Calculated properties

Task: estimate the DFT-LDA result for rhombohedral TaSe2 (tantalum diselenide) (space group R-3m, no. 166) (lattice fixed to that of TaS2).
Answer: mean density of states in a window of roughly ±0.2 eV centred on E_F 0.479 states/eV per atom and mean Fermi velocity ⟨v_F⟩ 6.130 10⁵ m/s